Simulation summary

## rhombohedral Al₁₀MoNb (No. 148)
LDA results
density of states within about 0.4 eV of the Fermi level: 0.220 states/eV per atom

## trigonal CHfNW (No. 156)
r2SCAN+SOC results
density of states within about 0.4 eV of the Fermi level: 0.377 states/eV per atom

## tetragonal AlIn (No. 123)
SCAN results
density of states within about 0.4 eV of the Fermi level: 0.427 states/eV per atom
Drude plasma energy (mean over directions): 12.04 eV
Drude plasma energy (in the basal plane): 11.79 eV
Drude plasma energy (along c): 12.52 eV
resistivity times mean free path, ρλ (mean over directions): 5.716 10⁻¹⁶ Ω m²
resistivity times mean free path, ρλ (in the basal plane): 5.922 10⁻¹⁶ Ω m²

## SnSi4CGe4 (Cm), neutral Si vacancy (site 3 of 4), 30-atom cell
PBEsol results
density of states within about 0.4 eV of the Fermi level: 0.154 states/eV per atom

## trigonal AlCNbTi (No. 164), V_C× defect (next to 6 Ti), 32-atom cell
PBEsol results
density of states within about 0.4 eV of the Fermi level: 0.443 states/eV per atom

## monoclinic GeSiZr₂ (No. 11), Nb_Zr defect (next to 3 Ge and 4 Si), 12.5% Nb
PBE results
density of states within about 0.4 eV of the Fermi level: 0.354 states/eV per atom

## HfSe₄Ta, Cl_Se defect (next to 1 Hf and 2 Ta) in a sheet, 4.17% Cl
PBE results
density of states within about 0.4 eV of the Fermi level: 0.302 states/eV per atom

## Si2CGe (P-4m2), under -1% of biaxial strain in the (001) plane (on the ordered crystal's own axes)
PBE results
density of states within about 0.4 eV of the Fermi level: 0.192 states/eV per atom

## cubic SiTa (No. 225)
r2SCAN results
density of states within about 0.4 eV of the Fermi level: 0.542 states/eV per atom

## hexagonal PbTi₃ (No. 194), under +1.2% of biaxial strain in the (0001) plane
LDA results
density of states within about 0.4 eV of the Fermi level: 1.262 states/eV per atom

## tetragonal scandium trialuminide (No. 123), Ge_Al defect (site 1 of 2), under -1.5% of biaxial strain in the (001) plane, 4.17% Ge
PBEsol results
density of states within about 0.4 eV of the Fermi level: 0.337 states/eV per atom

## trigonal MoSSe₃Ta (No. 156), under +1% of biaxial strain in the (0001) plane
PBE results
remark: doubtful
density of states within about 0.4 eV of the Fermi level: 0.375 states/eV per atom

## tetragonal Co₈MoNb₃ (No. 115)
PBE results
density of states within about 0.4 eV of the Fermi level: 1.609 states/eV per atom
spin polarisation near the Fermi level: -10.03 %
largest spin moment on one atom: 0.487 μB
energy of mixing from NbCo2 and MoCo2 in the Fd-3m structure: 1.599 meV/atom

## 6R-CaSi2 (R-3m), As substituting for Si (site 1 of 2), 1 in 16
RPBE results
density of states within about 0.4 eV of the Fermi level: 0.212 states/eV per atom

## hexagonal Mo₃S₈Ta (No. 187), P_S defect (site 1 of 4), 1 in 24
r2SCAN+D3(BJ) results
density of states within about 0.4 eV of the Fermi level: 0.179 states/eV per atom

## Fe3Co2Ni (P4/mmm), Cu substituting for Ni, 1 in 4
revTPSS results
density of states within about 0.4 eV of the Fermi level: 0.828 states/eV per atom
spin polarisation near the Fermi level: -64.40 %
net spin moment of the cell: 50.72 μB
largest spin moment on one atom: 2.831 μB

## rocksalt zirconium carbide, Hf_Zr defect, 1 in 16
PBE results
density of states within about 0.4 eV of the Fermi level: 0.156 states/eV per atom

## orthorhombic NbSi₄Y (No. 38), V_Y× defect, 30-atom cell
PBE results
density of states within about 0.4 eV of the Fermi level: 0.329 states/eV per atom

## D019 Ni₃Zr (No. 194), V_Ni× defect, 24-atom cell
LDA results
density of states within about 0.4 eV of the Fermi level: 0.409 states/eV per atom

## CaMg4Y (F-43m)
PBEsol results
density of states within about 0.4 eV of the Fermi level: 0.813 states/eV per atom

## antiperovskite Sc3AlC (Pm-3m)
revTPSS results
density of states within about 0.4 eV of the Fermi level: 0.339 states/eV per atom

## rhombohedral AgBr₄Sc (No. 166), Brᵢ× defect, 24-atom cell
LDA results
density of states within about 0.4 eV of the Fermi level: 0.794 states/eV per atom

## ZrTiS3Se (P3m1), Bi substituting for Se, 1 in 4
rev-vdW-DF2 results
density of states within about 0.4 eV of the Fermi level: 0.427 states/eV per atom

## tetragonal CNTaTi (No. 123), Hf_Ti defect, 1 in 8
PBE results
density of states within about 0.4 eV of the Fermi level: 0.353 states/eV per atom